Simulation summary

NbCo2NiSi5 (P3m1) by PBEsol => mean density of states in a window of roughly ±0.2 eV centred on EF 0.240 states/eV per atom
Cu2ZnSiSe4 (Pmn21) by BEEF-vdW (remark: doubtful: it includes the strain energy of another functional's geometry) => E_form -0.38 eV per atom